We ran GGA-PBEsol on orthorhombic NiCo2Zr2 [Immm, orthorhombic] and found that its calculated energy gap is 0.0 eV.